First-principles data

Ta2PdS6 (C2/m) was studied in PBE+D3(BJ), where its mean interlayer spacing ⟨d⟩ equals 5.688 Å.
Within HSE06, the Hf1 O6 Sn1 Sr2 (100) surface (I4/m, no. 87) (11.3 Å thin film) is found to have a conduction band minimum below the vacuum level of 2.6 eV.
Within rigid-ion Morse (force field), the (110) surface of rock-salt SrO (Fm-3m) (7.2 Å film) is found to have an E_surf of 1.1 J/m2.
Within PBEsol, FeSi-type PtGa (remark: doubtful) is found to have a density of electronic states g(E) within roughly 0.4 eV on either side of the Fermi level of 0.215 states/eV per atom.
The neutral Pdᵢ defect in Cd3 Pd1 (Pm-3m, no. 221) (32-atom supercell, Pd-rich conditions) was studied in PBEsol (remark: doubtful), where its E_f equals 1.6 eV.
Within PBE, the Al3 Ga1 In2 N6 (10-10) surface (P31m, no. 157) (14.8 Å thin film) is found to have a ⟨dNN⟩ of 1.930 Å, a geometric slab thickness excluding atomic radii of 13.27 Å and a minimum distance between any two atoms of 1.819 Å.
Within LDA, a (111) slab of cesium hexabromoselenate(IV) (Fm-3m, no. 225) (12.3 Å thin film) is found to have an ionization potential of 6.4 eV.
A film with its surfaces parallel to the (001) planes of palladium (ca. 14 Å thick, outermost palladium exchanged for copper) was studied in PBE (remark: doubtful), where its magnetic moment equals 0.2 μ_B/atom.
Within PBE, the Ge3 Pb1 Si2 (010) surface (Imm2, no. 44) (18.4 Å thin film) is found to have a work function of 4.4 eV.
Within RPBE, the polar orthorhombic hafnium dioxide (100) surface (Pca2₁, no. 29) (7.8 Å thin film) is found to have an ionization potential of 7.1 eV.
The (111) surface of Mg3Sc (Pm-3m) (10.3 Å film) was studied in r2SCAN (remark: doubtful: it includes the strain energy of another functional's geometry), where its E_surf equals 0.9 J/m2.
Within PBE, Bi2 Ga1 In1 O6 (R3, no. 146) is found to have a heat of formation of -1.3 eV per atom.
Within HSE06@PBE, the As1 Ga1 In1 P1 (11-20) surface (R3m, no. 160) (4.1 Å thin film) is found to have a theoretical bandgap energy of 2.4 eV.
K6 Mn1 O4 (P6₃mc, no. 186) was studied in HSE06, where its theoretical widest band gap in the vicinity of the Fermi level equals 1.322 eV, its theoretical HOMO-LUMO energy gap ΔEHL equals 1.322 eV and its largest local spin magnetic moment μ_spin equals 3.888 μ_B.
B1 Co1 Ni1 (Ima2, no. 46) was studied in PET-OMat-S (machine-learned potential) (remark: without LO-TO splitting), where its highest phonon wavenumber at q = 0 (without LO–TO splitting) equals 505 cm-1.
Within PET-OMat-S (machine-learned potential), the (010) surface of VSn2 (Fddd) (9.5 Å film) is found to have an E_surf of 1.0 J/m2.
AgCoAl (I4mm) was studied in PBEsol, where its lattice parameter a equals 2.884 Å, its c lattice constant equals 9.664 Å, its crystal density equals 8.007 g/cc, its ⟨dNN⟩ equals 2.487 Å and its minimum distance between any two atoms equals 2.378 Å.
Within PBE+D3(BJ), a two-dimensional structure of I1 In2 Sb1 (P6₃mc, no. 186) (1-layer-thick film) is found to have a cleavage energy Ecl of 0.2 J/m2.
the wurtzite cadmium(II) telluride (10-10) surface (16.2 Å thin film) was studied in PBE, where its ionization potential equals 5.3 eV. Measurements on CdTe (F-43m) find an ionisation energy of 5.8 eV.
C1 Hf2 Si1 (Pmn2₁, no. 31) was studied in PBEsol, where its volume per atom equals 15 A^3/atom.
the Cd1 Hg2 Te3 (010) surface (Imm2, no. 44) (6.9 Å thin film) was studied in AM05, where its conduction band minimum below the vacuum level equals 3.6 eV.
Within HSE06, a two-dimensional structure of Bi3 Sb1 Se3 Te3 (Pm, no. 6) (2L) is found to have an ionization potential of 5.4 eV.
the orthorhombic osmium diboride (100) surface (5.7 Å thin film) was studied in PBE, where its density of electronic states g(E) within roughly 0.2 eV on either side of the Fermi level equals 0.339 states/eV per atom.
The neutral Va(Li) defect in Li1 Mn2 Se4 (I4₁/amd, no. 141) (simulation box of 28 atoms) was studied in PBE, where its average outward displacement of the defect's nearest neighbors equals -0.047 Å and its maximum atomic displacement in the host lattice equals 0.052 Å.
Within r2SCAN, a film with its surfaces parallel to the (110) planes of S4 Sn1 Ti1 (~8 Å thick, indexed on the ordered crystal's axes, outermost S replaced by Se) is found to have a theoretical bandgap energy of 0.8 eV.
Within HSE03, ordered In₀.₅Ga₀.₅S (P6₃mc, no. 186) (+1.5% biaxial strain in the (0001) plane) is found to have a theoretical widest band gap in the vicinity of the Fermi level of 1.418 eV and a theoretical HOMO-LUMO energy gap ΔEHL of 1.418 eV.
Within r2SCAN, the Sb(Zr) defect in zirconium orthosilicate (Imm2, no. 44) (-1.5% biaxial strain in the (110) plane (indexed on the ordered cell), 25% Sb doping) is found to have a total spin magnetic moment of the cell of 1 μ_B and a largest local spin magnetic moment μ_spin of 0.225 μ_B.
GaAlNP (P3m1) was studied in PBEsol (remark: doubtful), where its G_VRH equals 54.53 GPa, its isotropic Young's modulus in the Voigt–Reuss–Hill (VRH) scheme equals 140.4 GPa, its single-crystal elastic constant C11 equals 170.6 GPa, its single-crystal elastic constant C12 equals 76.03 GPa, its single-crystal elastic constant C13 equals 61.10 GPa and its single-crystal elastic constant C33 equals 267.9 GPa.
Within PBE+D3(BJ), a two-dimensional structure of Hf1 Se6 Zr2 (C2/m, no. 12) (2L) is found to have a ⟨dNN⟩ of 2.677 Å, an out-of-plane distance between the outermost atoms of 9.271 Å and a mean interlayer spacing ⟨d⟩ of 6.074 Å.
Within LDA, O6 Pb2 Sn1 Zr1 (P4mm, no. 99) is found to have a volume per atom of 14 A^3/atom.
The neutral Mo(S) defect (site 1 of 6) in ordered MoS₁.₅Te₀.₅ (P3m1, no. 156) (36-atom supercell, elemental reference states) was studied in rev-vdW-DF2, where its E_f equals 5.4 eV.
Within LDA, Bi1 Sb2 Sc1 Te6 (Pm, no. 6) (remark: doubtful) is found to have a directionally averaged hole effective mass (harmonic mean) of 0.136 mₑ.